Calculated properties

formula & case & method & remark & result \\
\hline
the reaction CH3CH2I* → C2H5* + I* on Ir(111) & - & harmonic transition-state theory on rev-vdW-DF2 & this method missed its lab check on barriers; further bonds break past the saddle & log10(kf/s⁻¹) at 200 °C 11.5; log10(kf/s⁻¹) at 300 °C 11.7; log10(kf/s⁻¹) at 400 °C 11.9; log10 of the reverse rate constant in s⁻¹ at 300 °C, per site at unit coverages 0.8; log10 of the probability of reaction per surface impingement from the gas at 300 °C 0.0 \\
the reaction AlI* → Al* + I* on Mo(321) & - & harmonic transition-state theory on RPBE//rev-vdW-DF2 & - & log10(kf/s⁻¹) at 200 °C 11.4; log10(kf/s⁻¹) at 300 °C 11.5; log10(kf/s⁻¹) at 400 °C 11.6; log10 of the reverse rate constant in s⁻¹ at 300 °C, per site at unit coverages 9.0; log10 of the probability of reaction per surface impingement from the gas at 300 °C 0.0 \\
reaction CH2NH* → CH2* + NH* on Mo/Si-terminated tetragonal MoSi2(110) & - & harmonic transition-state theory on RPBE//rev-vdW-DF2 & - & log10(kf/s⁻¹) at 200 °C 0.1; log10(kf/s⁻¹) at 300 °C 2.5; log10(kf/s⁻¹) at 400 °C 4.2; log10 of the reverse rate constant in s⁻¹ at 300 °C, per site at unit coverages -3.9; log10 of the probability of reaction per surface impingement from the gas at 300 °C -5.2 \\
CHOH* fragmentation step giving CH* + OH* on an Ni(111) slab & - & harmonic transition-state theory on r²SCAN+rVV10//rev-vdW-DF2 & the same calculation in rev-vdW-DF2 missed its lab check on barriers & log10(kf/s⁻¹) at 200 °C 6.1; log10(kf/s⁻¹) at 300 °C 7.3; log10(kf/s⁻¹) at 400 °C 8.1; log10 of the reverse rate constant in s⁻¹ at 300 °C, per site at unit coverages -2.0 \\
SiHI* dissociation to SiI* + H* at the (111) surface of copper & - & harmonic transition-state theory on RPBE//rev-vdW-DF2 & - & log10(kf/s⁻¹) at 200 °C 11.0; log10(kf/s⁻¹) at 300 °C 11.3; log10(kf/s⁻¹) at 400 °C 11.5; log10 of the reverse rate constant in s⁻¹ at 300 °C, per site at unit coverages 10.6 \\
reaction Mo(NH)* → Mo* + NH* on Mo/N-terminated β-Mo2N(001) & - & harmonic transition-state theory on RPBE//rev-vdW-DF2 & the program warned about an electronic state; the saddle has no imaginary mode on a rigid slab; the barrier may be too low, as DFT didn't follow the whole path & log10(kf/s⁻¹) at 200 °C 0.5; log10(kf/s⁻¹) at 300 °C 2.5; log10(kf/s⁻¹) at 400 °C 3.9 \\
C₂H₅* dissociation to C₂H₄* + H* at the (0001) surface of ruthenium & - & harmonic transition-state theory on rev-vdW-DF2 & this method missed its lab check on barriers & log10(kf/s⁻¹) at 200 °C 11.5; log10(kf/s⁻¹) at 300 °C 11.7; log10(kf/s⁻¹) at 400 °C 11.9; log10 of the reverse rate constant in s⁻¹ at 300 °C, per site at unit coverages 7.2 \\
reaction Co(Cp)* + O* → Co* + cyclo[CH(O)CHCHCHCH]* on Co(0001) & - & harmonic transition-state theory on optB88-vdW//rev-vdW-DF2 & the same calculation in rev-vdW-DF2 missed its lab check on barriers; the saddle is only one stage's, and another may be higher; a lower path, on which other bonds change too, may exist; DFT didn't follow the whole path & 200 °C forward rate constant per site at unit coverages, log10(k/s⁻¹) -12.6; 300 °C forward rate constant per site at unit coverages, log10(k/s⁻¹) -8.3; 400 °C forward rate constant per site at unit coverages, log10(k/s⁻¹) -5.3; log10 of the reverse rate constant in s⁻¹ at 300 °C, per site at unit coverages 4.8 \\
reaction Rh(acac)(CO)2* + O* → Rh(CH3C(O)CHC(CH2)O)(CO)2* + OH* on Rh(211) & acac: acetylacetonate & harmonic transition-state theory on optB88-vdW//rev-vdW-DF2 & the same calculation in rev-vdW-DF2 missed its lab check on barriers & 200 °C forward rate constant per site at unit coverages, log10(k/s⁻¹) -1.4; 300 °C forward rate constant per site at unit coverages, log10(k/s⁻¹) 1.0; 400 °C forward rate constant per site at unit coverages, log10(k/s⁻¹) 2.7; log10 of the reverse rate constant in s⁻¹ at 300 °C, per site at unit coverages -1.1 \\
the reaction IrH(PF3)* → IrH* + PF3* on Al/Ir-terminated IrAl(110) & - & harmonic transition-state theory on RPBE//rev-vdW-DF2 & only an estimate, as no saddle converged & log10(kf/s⁻¹) at 200 °C -1.4; log10(kf/s⁻¹) at 300 °C 1.0; log10(kf/s⁻¹) at 400 °C 2.7; log10 of the reverse rate constant in s⁻¹ at 300 °C, per site at unit coverages 4.4 \\
reaction H2* + Cl* → HCl* + H* on Al-terminated θ-CuAl2(001) & - & harmonic transition-state theory on RPBE//rev-vdW-DF2 & - & 200 °C forward rate constant per site at unit coverages, log10(k/s⁻¹) -6.4; 300 °C forward rate constant per site at unit coverages, log10(k/s⁻¹) -3.7; 400 °C forward rate constant per site at unit coverages, log10(k/s⁻¹) -1.8; log10 of the reverse rate constant in s⁻¹ at 300 °C, per site at unit coverages 9.9 \\
the reaction C2H6* → C2H5* + H* on Si-terminated C49-TiSi2(021) (axes a < c < b) & - & harmonic transition-state theory on rev-vdW-DF2 & this method missed its lab check on barriers & log10(kf/s⁻¹) at 200 °C -3.0; log10(kf/s⁻¹) at 300 °C -0.5; log10(kf/s⁻¹) at 400 °C 1.2; log10 of the reverse rate constant in s⁻¹ at 300 °C, per site at unit coverages -3.6; log10 of the probability of reaction per surface impingement from the gas at 300 °C -12.6 \\